Computed values

Within WC, zinc-blende titanium(IV) carbide is found to have a conduction-band effective mass of 0.51 mₑ. Within GGA-PBEsol, hexagonal Y2InGaO6 (space group P-6m2) ((10-10)-plane biaxial strain: +1%) is found to have a conduction-band effective mass of 0.37 mₑ. Within AM05, tetragonal SnGeO4 (space group P-421m) is found to have a conduction-band effective mass of 0.15 mₑ. Within GGA-PBEsol, orthorhombic ZrSi2O6 (space group C222) (at p = 1.5 GPa) is found to have a conduction-band effective mass of 0.60 mₑ.